Simulation summary

Calculations on InScB4N6 [P3m1] with DFT-PBEsol yield a density of 4.684 g/cc, an avg. NN distance rNN of 1.629 Å, a length of lattice vector a of 2.830 Å, a c of 14.67 Å and a mean distance between the boron site and the 4 closest atoms of 1.666 Å. With MACE-MPA-0 (machine-learned potential), we obtain for ScAlO3 [R-3c] a c11 of 177.9 GPa, a c12 of 391.5 GPa, a c13 of 87.87 GPa, a c33 of 287.6 GPa and a c44 of 82.79 GPa. With PBE+D3, we obtain for GaAlAsSb [P3m1] (remark: doubtful: it includes the strain energy of another functional's geometry) a formation enthalpy of -0.26 eV per atom. Calculations on Pt4B3 [C2/c] with DFT (LDA) (remark: doubtful) yield an avg. NN distance rNN of 2.155 Å. Calculations on HCl [I4mm] (at 1 GPa) with GW (G0W0@LDA) yield a calculated E_gap of 8.39 eV. Calculations on NaLaZr2O6 [Imm2] with DFT-PBE (remark: doubtful: it includes the strain energy of another functional's geometry) yield a formation enthalpy of -3.18 eV per atom. Calculations on BiSbSe3 [R3m] with PBE+D4 yield a c44 of 32.39 GPa. With DFT-PBEsol, we obtain for ordered Ga0.5Al0.5N [R3m] a calculated E_gap of 2.64 eV.